With HSE06-D3(BJ)//r2SCAN+rVV10, we obtain for the etch step (*Ge)2(*GeH)Si(OH) + H2O(g) → (*Ge)2Si(OH)2 + *GeH2 (H2O breaking the Si-Ge dimer bond) on Si0.5Ge0.5(100), with OH on each dimer's Si and H on its Ge, on alternate sides of the row (at the Si that starts bonded to O at 1.66, Ge at 2.39, Ge at 2.39 and Ge at 2.46 Å, whose 2.46 Å bond breaks, 1.22 nm² cell) (remark: not checked against measurements; one random arrangement of the alloy) a binding energy of the reactant to the surface (negative if bound) of -0.56 eV, a product energy relative to the separated reactants of -0.83 eV and a ΔE_rxn (separated reactants → product, best site found) of -0.91 eV.

Calculations on the etch step *GaCl + HCl(g) → *GaCl-Cl + H (on 1 Sb) (HCl splitting its H-Cl bond; once the site has reacted with 1 HCl) on bare GaSb(110) (1.58 nm² cell) with r2SCAN+rVV10 (remark: not checked against measurements) yield a binding energy of the reactant to the surface (negative if bound) of -0.64 eV.